crystal; symmetry; theory; theoretical band gap [eV]
LuAu3O6; P3121; DD-r2SCANH with spin-orbit coupling; 2.9
Tl3InZr2O10; P2_1/m; DFT-HSE06; 1.9